DFT results

When CoPt3Al2 (space group P4mm, No. 99) is calculated with LDA (remark: doubtful), the spin polarisation near the Fermi level is -27.38 % and the largest spin moment on one atom is 0.390 μB.
When Y2V2O7 (space group Fd-3m) (at 4.5 GPa) is calculated with PBEsol, the spin polarisation near the Fermi level is 97.49 % and the largest spin moment on one atom is 0.999 μB.
We ran r2SCAN+rVV10 on Co2RuAl4 (space group R3m) and found that its spin polarisation near the Fermi level is -13.35 % and its largest spin moment on one atom is 1.807 μB.
When Y2Co6Al3B (space group P-6m2) (-2% uniaxial strain along [0001]) is calculated with HSE06 (remark: doubtful), the spin polarisation near the Fermi level is 49.63 %, the energy relative to the unstrained cell is 3.006 meV/atom and the uniaxial stress, positive in tension is -2.889 GPa.
When Mn2Ni3Au3 (space group Pmmm, No. 47) is calculated with PBEsol (remark: doubtful), the spin polarisation near the Fermi level is 32.46 %.
We ran r2SCAN on Rb2KRuF6 (space group Fm-3m, No. 225) and found that its spin polarisation near the Fermi level is -100 % and its largest spin moment on one atom is 0.832 μB.
When Pd2Co3Pt2Ni (space group I-4m2, No. 119) ((100) biaxial strain, ε∥ = +1.5%, ε⊥ = 0) is calculated with PBEsol, the spin polarisation near the Fermi level is -66.89 %, the largest spin moment on one atom is 1.956 μB, the energy relative to the unstrained cell is 8.821 meV/atom and the mean in-plane stress, positive in tension is 6.948 GPa.
When GaCoF6 (space group R-3, No. 148) (uniaxial strain ∥ [0001]: -1.5%) is calculated with r2SCAN, the spin polarisation near the Fermi level is -100 %, the largest spin moment on one atom is 3.248 μB, the energy relative to the unstrained cell is 0.794 meV/atom and the uniaxial stress, positive in tension is -1.441 GPa.
We ran r2SCAN on U3ReO12 (space group Im-3m, No. 229) (remark: doubtful: the run may have ended in a false, metastable or unconverged electronic or spin state) and found that its spin polarisation near the Fermi level is 28.46 % and its largest spin moment on one atom is 0.363 μB.
When PbTi2HfO6 (space group Fm-3m, No. 225) (P = 8 GPa) is calculated with r2SCAN, the spin polarisation near the Fermi level is 52.02 %.
When U2OsC2 (space group I4/mmm, No. 139) ((001) biaxial strain, ε = +2.4%) is calculated with r2SCAN (remark: doubtful), the spin polarisation near the Fermi level is 59.79 %, the energy relative to the unstrained cell is 19.41 meV/atom and the mean in-plane stress, positive in tension is 7.676 GPa.
We ran PBEsol on Mn2Ni3 (space group R-3m) (-1.2% biaxial strain in the (10-10) plane) and found that its spin polarisation near the Fermi level is -29.93 % and its mean in-plane stress, positive in tension is -5.887 GPa.